DFT results

an intermediate of the gas-phase ligand exchange Ni(acac)2 + BH3 → NiH(acac) + BH2OC(CH3)(CHC(CH3)(O)), triplet, with both the old and the new bonds; acac: acetylacetonate
functional: ωB97X-D3(BJ)
remark: a ground state's spin is unsure
molar entropy at 298 K and 1 bar referenced to the isolated reactants: -150.2 J/(mol K)

single oxygen vacancy co-decorated with H and F near the amorphous SiO2/amorphous InGaZnO4 heterointerface, 0.8 Å into the amorphous InGaZnO4 from interface 1
functional: HISS
remark: one site in one model; a lower structure may be missing; not checked against measurements
passivation energy E_pass with H2 and F2 molecules as atom reservoirs, negative for exothermic, at mid-gap EF of amorphous InGaZnO4: -5.06 eV
passivation reaction energy (negative if exothermic) from HF (Fermi level at mid-gap of amorphous InGaZnO4): -2.02 eV

Si, As_Si–B_Si center, charge 0, atom: B with 3 Si at 2.09 Å and 1 As at 2.19 Å, part of the defect
functional: HSE06 ΔSCF on r²SCAN geometries
remark: such values missed their lab check, which had only other elements; one k-point can split like atoms by about 0.3 eV
B 1s core-level shift with respect to B_Si in the -1 charge state: 0.99 eV

amorphous SiO2 with 4.1 OH per nm², etch step (*O)3Si(OH) + HF(g) + HF(g) → (*O)2SiF(OH) + *OH + HF(g) (HF breaking the Si-O back bond, with a second HF as the proton's relay), at a site where one Si atom starts bonded to O at 1.60, O at 1.63, O at 1.64, O at 1.64 Å, 1.45 nm² cell
functional: HSE06-D3(BJ)//r²SCAN+rVV10
remark: r2SCAN+rVV10 missed its lab check on barriers; one patch of a glass that a learned potential made; one site of one small amorphous model; the surface is metastable, as it has a lower form
energy barrier from the adsorbed state: 1.07 eV
transition-state energy relative to the separated reactants: 0.16 eV
reverse barrier from the adsorbed products: 1.34 eV

fluorinated wz-ZnO(10-10), 11.9 F nm⁻², reaction Zn* + 2 F* + TMEDA(g) → Zn vacancy + ZnF2(TMEDA)(g) (TMEDA = tetramethylethylenediamine) at a top Zn atom (originally bonded to 4 F and 1 O), 1.34 nm² cell
functional: HSE06-D3(BJ)//r²SCAN+rVV10
remark: not checked against measurements; the surface is metastable, as it has a lower form
net reaction energy per atom removed: 0.82 eV

aqueous oxidation of the Si-Si bond of SiH2-SiH2 in the ring SiH2(SiH2)3 (a cluster model of amorphous silicon) by HO2⁻, 3 further explicit waters, etchant at 1 mol/L, an alternative to the lowest path found, multistep oxidation
functional: LC-ωPBE-D3(BJ)/SMD//B3LYP-D4
remark: this method missed its lab check
ΔG‡ at 25 °C (maximum rise in G from the reactants or any prior minimum): 55.1 kJ/mol

1T-HfS2 monolayer, free-standing, with adjacent upper-face and lower-face S vacancies at minimum separation and one Cr atom
functional: rev-vdW-DF2 on r²SCAN+rVV10 geometries
remark: the same calculation in r2SCAN+rVV10 missed its lab check
binding energy at the most stable site, relative to the free atom (positive = bound): 2.80 eV
transition-state energy for penetration relative to the free atom: -1.29 eV
energy change from an adatom on the pristine sheet to the most stable site: -0.15 eV
energy difference between the penetration transition state and an adatom on the pristine sheet, positive if the transition state is higher: 1.36 eV

cubic Ir (Fm-3m), in shear on (111) along [1-10], other stresses relaxed
functional: r²SCAN
volume strain εV under 1.4% applied shear strain: 0.0 %
volume strain εV under 3.5% applied shear strain: 0.1 %
volume strain εV under 7% applied shear strain: 0.3 %
volume strain εV under 10.5% applied shear strain: 0.6 %

aqueous equilibrium [YF4(H2O)3]⁻ ⇌ [YF4(OH)(H2O)]²⁻ + H2O + H⁺
functional: ωB97M-V/SMD//B3LYP-D4 with 12 explicit outer waters
remark: this method missed its lab check; the method's mean absolute error on like measurements is 1.6 log units
acid ionization constant (pK_a) at 25 °C: 11.5
standard Gibbs free energy of reaction at 25 °C: 65.5 kJ/mol

InGaZnO4 (P2/m), vacancy of Zn next to a vacancy of Zn, with its cations ordered, in its lowest form at each charge
functional: HSE
remark: the supercell may bias an open shell's anisotropy; not checked against measurements
min eig(Pij), elastic dipole tensor, q = -1, EF − E_VBM = 0 (positive for expansion): -5.8 eV
intermediate principal double-force moment of the defect (elastic dipole, positive = expansive), charge -1, Fermi level at the top of the valence band: 6.6 eV
maximum eigenvalue of the elastic dipole tensor Pij for q = -1 and EF = E_VBM (positive = expansive): 6.8 eV

β-Si3N4(0001) substrate with reactive-site densities of 6.0 NH2/nm² and 6.0 NH/nm², reaction N-H* + SiH(NMe2)3 → N-Si(NMe2)3* + H2 (first ligand exchange), 1.50 nm² cell
functional: r²SCAN+rVV10
formed Si-N bond length in the final state (FS): 1.72 Å

bare W(110) surface, reaction MoCl5 → MoCl4* + Cl* at a full inhibitor layer of methanethiol (bound by MeSH → CH3S* + ½ H2; 8.1 per nm²), less one molecule per cell,, 1.48 nm² cell, gas at 10 Pa
functional: transition-state theory on r²SCAN+rVV10
remark: not checked against measurements; a product has no bond to the surface, and might desorb; each molecule is taken to wait as the bound ion; the adsorbed precursor is ionized, so this holds only at about one per cell; the product can fall back, so it assumes a further step that takes 1 s; the reference layer relaxed to a lower form; with estimated vibrations
log₁₀ of the net reaction rate per surface site (s⁻¹) at 250 °C, side reactions ignored: -8.0
log₁₀ of the net reaction rate per surface site (s⁻¹) at 400 °C, side reactions ignored: -6.4
log₁₀ of the net reaction rate per surface site (s⁻¹) at 550 °C, side reactions ignored: -5.4

a-InGaZnO (In:Ga:Zn = 1:1:2) with one O atom replaced by N, at an O site originally bonded to Zn at 1.93 Å, Zn at 2.01 Å, In at 2.08 Å, Zn at 2.11 Å
functional: HSE
remark: a learned potential made the glass; not checked against measurements, and a related check on crystals missed; one site in one model
incorporation energy of ½N2 into the O vacancy (initial charge 0, final charge -1, Fermi energy at the CBM, negative if exothermic): 1.42 eV
incorporation energy of ½N2 into the O vacancy (initial charge +2, final charge -1, Fermi energy at the CBM, negative if exothermic): 0.58 eV

orthorhombic HfAl (Cmcm), single Hf self-diffusion hop by the vacancy mechanism, 3.28 Å jump with fractional vector 0.5, 0.17, 0.5
functional: r²SCAN + a wind-force scattering model
remark: this method missed its lab check; its sign is often wrong in transition metals
electromigration wind-force coefficient K, Z*_wind × ρ, with j parallel to the jump vector (negative = force in the direction of electron flow): 59 μΩ·cm
electron-wind coefficient K = Z*_wind ρ for current along a (negative for a push along the electron flow): 153 μΩ·cm
electron-wind force coefficient K, Z_wind × ρ, b-axis current (minus sign means driven along the electron flow): -119 μΩ·cm
wind-force parameter K = Z*w ρ for c-axis current (negative when the electron wind pushes the atom along the electron flow): 143 μΩ·cm

a rearranged form of amorphous Al2O3 with OH, after replacing 0.9 OH per nm² by F, 1.11 nm² cell
functional: r²SCAN+rVV10
remark: one patch of a glass that a learned potential made
mean Bader charge of added F bonded to 1 Al: -0.89 e
mean F-Al bond length for added fluorine bonded to 1 Al: 1.683 Å

gas-phase dissociative ionization e⁻ + Mo(O)Et → MoEt + O⁺ + 2 e⁻
functional: ωB97M-V//ωB97X-D3(BJ)
remark: not checked against measurements
0 K thermochemical limit for the reaction: 19.83 eV

gaseous Mo(CO)(PMe3), name: carbonyl(trimethylphosphine)molybdenum
functional: r²SCAN-D4//ωB97X-D3(BJ)
remark: the singlet is spin-contaminated, so the true gap is probably about twice this
S–T gap E_singlet − E_triplet (without ZPVE): 0.19 eV

AlH(N(CH3)3)/Co(0001)
functional: rev-vdW-DF2
net Bader charge of the adsorbate: 1.22 e
work function shift on adsorption at 1 adsorbate per 0.85 nm²: -2.66 eV
wavenumber of the stiffest harmonic adsorbate mode: 3039 cm-1

h-BN (P63/mmc), O_N center, at the measured lattice, charge 0, spin 1/2, about Cs symmetry, nucleus: N with 3 B at 1.42 to 1.47 Å, 1.47 Å from the atom with the most spin, mean of 2 alike
functional: PBEsol on HSE06 geometries
¹⁴N isotropic hyperfine coupling constant: 9.79 MHz
axial part b of the ¹⁴N hyperfine interaction (A∥ = a_iso + 2b): 0.84 MHz
CQ(¹⁴N): -0.56 MHz
integrated spin magnetization in the atom's Voronoi volume: 0.024 electrons

gas-phase reaction Si(nPr)(OMe)3 → SiH(OMe)3 + propene
functional: transition-state theory on CCSD(T)//PBE0-D3(BJ)
remark: not checked against measurements
log10 of the high-pressure-limit rate constant in s⁻¹ at 200 °C: -24.3
log10 of the high-pressure-limit rate constant in s⁻¹ at 300 °C: -17.8
log10 of the high-pressure-limit rate constant in s⁻¹ at 400 °C: -13.2

amorphous In-Ga oxide (In:Ga = 2:1), In atom (bonded to 5 O; to 6 O without the defect; 2.62 Å from the defect) at an O vacancy holding two H (charge +2; as one H on metal and a hydroxyl; the missing O was bonded to 3 In and 1 Ga; nearest metals In at 2.1 Å, Ga at 2.1 Å, In at 2.4 Å, In at 2.6 Å and In at 3.3 Å)
functional: LAK on r²SCAN geometries
remark: such values missed their lab check, which had only other elements; a learned potential made the glass
¹¹⁵In C_Q: -216 MHz

WC (P-6m2), WC-type structure, in shear on (10-10) along [-12-10], other stresses relaxed
functional: r²SCAN
volume strain εV under 1.4% applied shear strain: 0.0 %
volume strain εV under 3.5% applied shear strain: 0.0 %
volume strain εV under 7% applied shear strain: 0.2 %
volume strain εV under 10.5% applied shear strain: 0.4 %
volume strain εV under 14% applied shear strain: 0.6 %
volume strain εV under 17.5% applied shear strain: 1.0 %

(Ga + Cl)-doped rutile TiO2 (8-f.u. cell, 1 Ti replaced with Ga, 1 O replaced with Cl), lowest arrangement found, stress-free, space group Cm, the ideal rutile cell's axes a ≤ b
functional: PBEsol on r²SCAN+rVV10 geometries
remark: not checked against measurements
⟨Z*aa⟩ of Ga: 3.83 e
average Z*bb(Ga): 3.83 e
mean gallium Born dynamical charge along c: 4.16 e
⟨Z*aa⟩ of Ti: 5.47 e
average Z*bb(Ti): 5.47 e
mean titanium Born dynamical charge along c: 6.79 e

paired Y_Hf and V_O at the 180° DW on (010) in o-Hf0.5Zr0.5O2 (Pca2_1), with the tetragonal pattern kept and the polar layers in register, cations ordered in planes that alternate along c, charge +1, defect at (0, 0, 0) and (-0.25, -0.25, 0.25) of the non-polar parent's cell, 3-fold O site, one defect per 53 Å² of wall
functional: HSE06 on r²SCAN+rVV10 geometries
remark: not checked against measurements; the wall slides freely from some places; uncorrected for its images' field, which can attract the wall
binding energy between defect and domain wall, Eb > 0 for attraction: 1.067 eV